α-cristobalite SiO2(101) with a single-silanol density of 4.9 nm⁻², band of the Si-O stretch of OH bonded to Si (mixed with the wag of SiH2 bonded to N and O; the lower in wavenumber of 2 such; 2 modes per cell) at the reacting site after the step O-SiMe3* + SiH2(NEt2)2 → O-SiH2(NEt2)* + SiMe3(NEt2) (earlier: SiMe3(NMe2) binds at O-H and loses NMe2 as HNMe2), supercell cross-section 1.6 nm² by rev-vdW-DF2 (remark: the product may have lower forms) -> average length of the stretching bonds 1.645 Å